{"formula": "β-Hg", "sg": "I4/mmm", "xc": "PBE", "remark": "doubtful: it relaxed to a cell whose proportions differ from the given one's by over 8%", "N(E) within ~0.2 eV of EF [states/eV per atom]": 0.188, "mean magnitude of the group velocity on the Fermi surface [10⁵ m/s]": 9.092}
{"formula": "C4 Si1 Ta3", "sg": "P4̄3m, cubic", "case": "uniaxial [001] strain of +1%", "xc": "rev-vdW-DF2", "N(E) within ~0.2 eV of EF [states/eV per atom]": 0.554}
{"formula": "C1 Si7", "sg": "P4̄3m, cubic", "xc": "GFN1-xTB (tight binding)", "N(E) within ~0.2 eV of EF [states/eV per atom]": 0.201}
{"formula": "Pt-Pd-Au-Cd compound PtPdAuCd", "sg": "P2/m, monoclinic", "case": "(001) in-plane biaxial strain of +3%", "xc": "PW91", "N(E) within ~0.2 eV of EF [states/eV per atom]": 0.518, "mean magnitude of the group velocity on the Fermi surface [10⁵ m/s]": 5.671}